[DFT-PBEsol] Pt6PbAl in P4/mmm: formation energy = -0.41 eV per atom
[DFT-r2SCAN] Fe₆GaTl in P4/mmm: formation energy = 0.14 eV per atom
[MACE-MPA-0 (machine-learned potential)] Mn₂AlGaN in P4/mmm: formation energy = -0.36 eV per atom
[BEEF-vdW] Hf₄AuIn₃ in I4/mmm: formation energy = -0.17 eV per atom
[r2SCAN+rVV10] LaAu₄Ga₃ in P4/mmm (remark: doubtful: it includes the strain energy of another functional's geometry): formation energy = -0.51 eV per atom
[PET-OMat-S (machine-learned potential)] Rh₃In₄ in R-3m: formation energy = -0.38 eV per atom
[BEEF-vdW] CsNaInBi in R3m: formation energy = -0.28 eV per atom
[vdW-DF3-opt2] Mg₂AuAlTe₄ in I-42m: formation energy = -0.55 eV per atom